Computed values

- clean NiSi(010) facet (space group No. 62 in the Pnma setting, shortest lattice vector b), Mo(CO)6 adsorbed, 1.13 nm² supercell: r²SCAN+rVV10 (remark: the slab has a lower form) shortest C–Si distance between the molecule and the surface (C in the molecule, Si in the surface) 1.86 Å, shortest C–Ni distance between the molecule and the surface (C in the molecule, Ni in the surface) 1.82 Å, shortest O–Si distance between the molecule and the surface (O in the molecule, Si in the surface) 1.77 Å, maximum relative elongation of the molecule's Mo–C bonds on adsorption 20 %, Bader net charge of the adsorbate -1.77 e